Calculated properties

Compound  Symmetry  Case  Theory  Remark  Electron band mass [mₑ]
TlCaTeI  R3m  -  HSE06  doubtful  0.86
WMoS3Se  Pm  sheet, 2 layers  rev-vdW-DF2  doubtful  0.47
In5P4Sb  Imm2  -  r²SCAN  doubtful: the gap is so narrow that the bands may be inverted  0.05
KCdBiCl6  P312  -  vdW-DF3-opt1  -  1.06
WSTe  Imm2  sheet, 2 layers  rVV10  -  0.47
Ag2Ba2S2Se  C2/m  -  PBEsol  doubtful  0.26
Ge2SnClF7  Cm  -  r²SCAN+rVV10  -  1.02
PbNa2GeCl6  R3  -  PBEsol  doubtful  0.81
SnIn2MgO6  R3  -  HSE06  -  0.25
Al3GaIn2YN7  Cm  -  PBEsol  -  0.21
Hf2ZrS2Se4  C2/m  -  vdW-DF-C09  doubtful  0.47
Cu3LiCl4  I-42m  -  PBEsol+U  -  0.35
MgHgTeSe  Pm  -  LMBJ  -  0.17
KMgSbBr4Cl2  C2  -  r²SCAN  doubtful  1.21
In2SiS3  P-1  sheet, 1 layer  LDA  -  0.78
AgNaTeI6  R3  -  LDA  -  1.43